Computed values

Task: estimate the r2SCAN result for a suspended (110)-oriented film, 1.05 nm in thickness, of RuAl [Pm-3m] (slab of 5 atomic layers, ordered F adlayer (7.9 atoms/nm²) on the top surface, 300 K, transport along [001], projected onto atomic spheres) (remark: magnetic here, unlike the bulk, perhaps spuriously; functionals differ widely on its moments).
Answer: ballistic conductance fraction on the F adatoms 0.7 %, layer-resolved ballistic conductance fraction (layer 1 from the top, mixed Al–Ru plane) 21.1 %, layer-resolved ballistic conductance fraction (layer 2 from the top, mixed Al–Ru plane) 21.2 %, layer-resolved ballistic conductance fraction (layer 3 from the top, mixed Al–Ru plane) 16.1 %, layer-resolved ballistic conductance fraction (layer 4 from the top, mixed Al–Ru plane) 20.3 % and layer-resolved ballistic conductance fraction (layer 5 from the top, mixed Al–Ru plane) 20.6 %

Q: What does r2SCAN give for a free-standing 0.84 nm diameter [100] nanowire of RhSi [P213] (20 atoms per repeat, as Rh10Si10, 300 K, current along the wire, by projection on atomic spheres)?
A: The fraction of the ballistic conductance carried by undercoordinated atoms is 87.0 %.

Task: estimate the r2SCAN result for a free-standing 3.03 nm thick (110) film of Cu [Fm-3m] (24 atomic layers, 300 K, current along [1-10], by projection on atomic spheres).
Answer: fraction of the ballistic conductance carried by layer 7 from the top 4.3 %, fraction of the ballistic conductance carried by layer 8 from the top 4.2 %, fraction of the ballistic conductance carried by layer 9 from the top 4.2 %, fraction of the ballistic conductance carried by layer 10 from the top 4.1 %, fraction of the ballistic conductance carried by layer 11 from the top 4.2 % and fraction of the ballistic conductance carried by layer 12 from the top 4.2 %

Task: estimate the r2SCAN result for a suspended (100)-oriented film, 1.1 nm in thickness, of CoSi [P2<sub>1</sub>3] (projected on atom-centered spheres, at 300 K, transport along the better-conducting in-plane <100> axis, 20 atomic layers thick, two Co/Si surfaces each cut 0.87 Å above the adjacent Co/Si layer) (remark: magnetic here, unlike the bulk, perhaps spuriously; functionals differ widely on its moments).
Answer: fraction of the ballistic conductance carried by layer 19 from the top (Si) 2.0 % and fraction of the ballistic conductance carried by layer 20 from the top (Co) 10.8 %